Cu2AuIn [F-43m], pressure: 4 GPa by r²SCAN+D3(BJ) -> DOS near EF (about ±0.2 eV) 0.245 states/eV per atom, mean magnitude of the group velocity on the Fermi surface 13.63 10⁵ m/s
Mo4S3Se4Te [Pm], +1% uniaxial deformation along [010], cell otherwise fixed by HSE06@PBE -> calculated minimum direct band gap 1.600 eV